DFT results

We ran DFT (r2SCAN) on strontium yttrium nitride (Sr4YN3) [R-3m] (spin-orbit: if heavy) and found that its r2SCAN resistivity of a square wire of width 8 nm at 300 K, including any spin-orbit correction is 21.9 μΩ-cm.
When the (011) facet of TiTe2O6 [P21/c] is calculated with r2SCAN+rVV10, the surface energy per unit area is 0.62 J m⁻².
When magnesium palladium oxide (MgPdO3) [P21/c] is calculated with r2SCAN+rVV10, the ΔHf is -1.53 eV per atom.
When CoLiSiO4 [Imma] is calculated with hybrid DFT (HSE06), the κ_lat (a axis, 300 K, HSE06 BTE) is 54.30 W/(m K), the lattice thermal conductivity along the b axis at 300 K from the Boltzmann transport equation with HSE06 is 53.36 W/(m K), the c-axis lattice thermal conductivity at 300 K from the Boltzmann transport equation with HSE06 is 54.77 W/(m K), the Λ at κ_cum/κL = 0.5 (HSE06 phonon BTE, 300 K) is 119.3 nm, the isotopically pure mean κL at 300 K (HSE06, BTE) is 55.30 W/(m K) and the HSE06-BTE ratio of four-phonon to total scattering for heat-conducting modes at T = 300 K is 1.7 %.
When copper gold niobium selenide (Cu3Au3Nb2Se8) [R3m] (temperature: 600, bands: hse06, carriers: holes, doping: 19) is calculated with AMSET without the carriers' screening of phonons (r2SCAN's bands fitted to HSE06's, with spin-orbit coupling), the S (AMSET, p = 10¹⁹ cm⁻³, T = 600 K) is 484 μV K⁻¹, the (S²σ)_max for hole doping (AMSET, T = 600 K) is 30.9 μW/(cm K²), the p-type PF_max (AMSET, best axis, 600 K) is 34.1 μW/(cm K²), the AMSET p-type PF_best/PF_worst at 600 K and the optimal doping for the best axis is 1.4 and the maximum p-type thermoelectric figure of merit at 600 K (assumed κL) is 1.17.
When Tl3GeO6 [Cmc21] is calculated with DFT (r2SCAN), the calculated density is 9.12 g/cm^3, the formation energy with respect to competing phases is 73 meV/atom, the cohesive energy is 3.75 eV per atom and the N(EF) is 0.12 per eV per atom.
We ran Meep, on r2SCAN with the gap of HSE06 on titanium tin oxide (TiSnO3) [R-3] (gap: HSE06, wavelength: 193, period: 100, width: 30, height: 150) and found that its wire-grid PER at 193 nm is 28.9 dB and its WGP transmission T (λ = 193 nm) is 28 %.
When molybdenum rhenium boride (MoRe3B4) [P3m1] is calculated with DFT (r2SCAN), the atomic volume is 10.8 A^3/atom.